Calculated properties

| crystal | symmetry | case | theory | remark | result |
|---|---|---|---|---|---|
| TaGeSi (001) surface | C2, monoclinic | 13.3 Å film | GGA-PBE | - | work function 4.41 eV |
| GaVC2 | R3m, rhombohedral | neutral vacancy on the carbon sublattice (next to 3 Ga and 1 V), 28-atom cell, from the pure elements | PBE+rVV10L | doubtful: it includes the strain energy of another functional's geometry | formation energy 0.38 eV |